According to r2SCAN+U, Mg30CoFeO32 in P4/mmm has an average Bader volume per Mg atom of 4.5 Å³, an average Bader volume per Co atom of 8.9 Å³, an average Bader volume per Fe atom of 9.0 Å³ and an average Bader volume per O atom of 13.9 Å³.

At the r2SCAN level, Mg6Cu2Zn in Immm shows an average Bader volume per Mg atom of 8.5 Å³, an average Bader volume per Cu atom of 37.1 Å³ and an average Bader volume per Zn atom of 41.8 Å³.